gas-phase conversion of Hf(NH$_2$)F$_3$ to Hf(NH$_2$)$_2$F$_2$ via protonolysis by NH$_3$ with release of HF
functional: ωB97X-D3(BJ)
Hf-F distance (reacting bond in the first reactant): 1.92 Å
Hf-F Mayer bond order (reacting bond in the first reactant): 0.96
Hirshfeld charge on the Hf in the first reactant: 0.98 e
H-N distance (reacting bond in the second reactant): 1.01 Å
H-N Mayer bond order (reacting bond in the second reactant): 1.00